First-principles data

HSE gives InNbO₄ [C2/c, no. 15] an onset of strong absorption (10 per μm) of 5.062 eV, a reflectance at 589 nm of 14.08 %, a refractive index at 589 nm of 2.201, an extinction coefficient at 589 nm of 0.000, a refractive index at 193 nm of 2.548 and an extinction coefficient at 193 nm of 1.262.
MACE-MPA-0+D3(BJ) (machine-learned potential) predicts that ordered Ga₀.₆₂₅Al₀.₃₇₅Te₀.₃₇₅Se₀.₆₂₅ [P3m1, no. 156] has a volume of 26 Å³/atom.
DFT-LDA predicts that Co₆PtPd [P4/mmm, no. 123] (+2.4% uniaxial strain along [110]) has a net magnetic moment of 1.4 μB/atom.
SG4 predicts that Ti₃S₅Te [P31m, no. 157] (on the lattice of Hf3S5Te) (remark: doubtful: the gap is so narrow that the bands may be inverted) has a hole mass (harmonic mean over directions) of 0.771 m_e.
HSE predicts that LuAlTa₂O₈ [P2, no. 3] has a calculated smallest direct gap of 5.506 eV and a median energy of the optical transitions of 10.20 eV.
HISS gives LuFeNO [P4/mmm, no. 123] (spins up-up-down-down) a net magnetic moment of 0.0 μB/atom.
GGA-PBEsol predicts that B₆P₃NSb₂ [P3m1, no. 156] has a formation energy of 0.2 eV/atom.
WC predicts that Co₂HfSi₂ [I4/mmm, no. 139] has a volume of 13 Å³/atom.